| compound | space group | theory | result |
|---|---|---|---|
| Tb$_2$Al$_3$Ge$_4$ | Cmce | r²SCAN | 5d-projected electron count per Tb site in the occupied bands 2.2; Tb 5d-band center vs. E$_F$ (occupied states) -3.35 eV; 3p-projected electron count per Al site in the occupied bands 1.9; Al 3p-band center vs. E$_F$ (occupied states) -5.34 eV; 4s-projected electron count per Ge site in the occupied bands 1.3; Ge 4s-band center vs. E$_F$ (occupied states) -8.93 eV |
| CaAu$_8$Bi$_3$ | R3m | r²SCAN | 5d-projected electron count per Au site in the occupied bands 9.7; Au 5d-band center vs. E$_F$ (occupied states) -4.39 eV; 6s-projected electron count per Bi site in the occupied bands 2.0; Bi 6s-band center vs. E$_F$ (occupied states) -10.88 eV; 6p-projected electron count per Bi site in the occupied bands 3.3; Bi 6p-band center vs. E$_F$ (occupied states) -3.15 eV |
| C$_6$H$_8$AgIN$_2$ | P$\bar{1}$ | r2SCAN+rVV10 | 1s-projected electron count per H site in the occupied bands 0.6; centroid of the occupied H 1s PDOS (E$_{VBM}$ = 0) -6.34 eV; 5p-projected electron count per I site in the occupied bands 5.5; centroid of the occupied I 5p PDOS (E$_{VBM}$ = 0) -1.81 eV |
| Pd7Ge | Fm-3m | r²SCAN | 4d-projected electron count per Pd site in the occupied bands 9.3; Pd 4d-band center vs. E$_F$ (occupied states) -2.65 eV; 4s-projected electron count per Ge site in the occupied bands 1.5; Ge 4s-band center vs. E$_F$ (occupied states) -8.65 eV; 4p-projected electron count per Ge site in the occupied bands 2.5; Ge 4p-band center vs. E$_F$ (occupied states) -4.34 eV |